Computed values

## barium aluminum tantalate [Fm-3m]
r2SCAN results
bulk modulus B: 178 GPa

## Y2Si2O7 [C2]
r2SCAN+rVV10 results
bulk modulus B: 116 GPa
expt.: Y2Si2O7 (γ, P21/c): bulk modulus = 112 GPa (ceramic)

## Zn7Sn(SH)8Cl8 [P1]
r2SCAN results
bulk modulus B: 11 GPa

## Ag2HgSnSe4 [Pmn21]
r2SCAN+rVV10 results
bulk modulus B: 45 GPa